Computed values

Crystal  Symmetry  System  Theory  Remark  Work function φ [eV]
ZrHf3C2N2(010) surface  C2/m, no. 12  thickness t = 8.1 Å  DFT-r2SCAN  -  3.1
Ca2Pd2Cu  -  (100) film, about 7 Å thick (on the ordered crystal's own axes), with Ba for the outermost Ca  DFT-PBEsol  -  2.5
TaNiAl2  -  (110) film, about 8 Å thick (on the ordered crystal's own axes), with Ti for the outermost Al  optB88-vdW  -  4.6
Ni4Pt4CoFe(110) surface  P4mm, no. 99  thickness t = 5.6 Å  DFT-PBEsol  -  5.3
CrVTaC2(11-20) surface  R3m, no. 160  thickness t = 7.4 Å  DFT-PBEsol  -  4.0
Y2Al3Si2  C2/m  (001) surface, 19.3 Å film  DFT-HSE06  -  3.8
Cu5Pt6Sb(001) surface  Immm, no. 71  thickness t = 11.9 Å  DFT-HSE06  -  5.0
GaLa2Te(001) surface  Cmcm, no. 63  thickness t = 13.1 Å  DFT-r2SCAN  -  2.7
Ta3GeSi5(001) surface  C2, no. 5  thickness t = 19.8 Å  DFT-r2SCAN  doubtful: the cell may not be fully relaxed  4.3
CaZnGa3  I-4m2  (100) surface, 6.2 Å film  DFT (LDA)  -  4.1
Ru3Nb2Ti(10-10) surface  P-3m1, no. 164  thickness t = 7.6 Å  DFT-r2SCAN  -  3.9
NbMoS3Se  -  sheet  mTASK  doubtful  5.8
Ga2IrSc  -  (110) surface slab, about 8 Å thick, orientation given in the ordered crystal's axes, with hafnium in place of the outermost scandium  DFT-r2SCAN  -  3.8
AlZnTi2(110) surface  P4/mmm, no. 123  thickness t = 5.9 Å  DFT (LDA)  -  3.5
Ag3Pd5(110) surface  Fmmm, no. 69  thickness t = 4.5 Å  DFT-r2SCAN  -  5.0
GaSn2Sb  I-42d  (110) surface, 6.7 Å film  DFT-PBEsol  -  4.4
Ag5Zr(110) surface  C2/m, no. 12  thickness t = 11.0 Å  optB88-vdW  -  4.1
L21 InCu2Zr(110) surface  -  thickness t = 9.0 Å  vdW-DF-cx  -  4.2
Bi3InTe4(100) surface  I4/mmm, no. 139  thickness t = 12.8 Å  DFT-PBEsol  -  4.1
ZrMnGe  -  (001) film, about 14 Å thick (on the ordered crystal's own axes), with Ti for the outermost Zr  DFT-PBEsol  -  4.1
Au3Ge2(010) surface  P-1, no. 2  thickness t = 21.0 Å  DFT-PBEsol  -  4.5
InCu(100) surface  I4/m, no. 87  thickness t = 4.7 Å  DFT-r2SCAN  -  4.2
diiron trioxide (Fe2O3)  -  (100) surface slab, thickness ≈ 10 Å, V substituted for the outermost Fe  DFT-PBEsol  -  5.2
In3Au2PtY3(10-10) surface  P-62m, no. 189  thickness t = 13.3 Å  DFT-r2SCAN  -  3.5